RbCuCoBr5 (C2/c, No. 15)
functional: r²SCAN+U+rVV10
mean Bader basin volume V_Bader of Rb: 27.9 Å³
mean Bader basin volume V_Bader of Cu: 12.5 Å³
mean Bader basin volume V_Bader of Co: 13.9 Å³
mean Bader basin volume V_Bader of Br: 36.5 Å³

C14H18Cl2N2O2Ti (Cc, No. 9)
functional: r²SCAN+rVV10
mean Bader basin volume V_Bader of N: 12.6 Å³
mean Bader basin volume V_Bader of H: 6.5 Å³
mean Bader basin volume V_Bader of Ti: 7.7 Å³
mean Bader basin volume V_Bader of C: 10.4 Å³
mean Bader basin volume V_Bader of O: 14.3 Å³
mean Bader basin volume V_Bader of Cl: 32.1 Å³

Hf2CrIn (P4/mmm, No. 123)
functional: r²SCAN
mean Bader basin volume V_Bader of Hf: 16.9 Å³
mean Bader basin volume V_Bader of Cr: 17.4 Å³
mean Bader basin volume V_Bader of In: 24.8 Å³

CsPtS2 (Cmcm, No. 63)
functional: r²SCAN+rVV10
mean Bader basin volume V_Bader of Cs: 39.2 Å³
mean Bader basin volume V_Bader of Pt: 25.0 Å³
mean Bader basin volume V_Bader of S: 30.6 Å³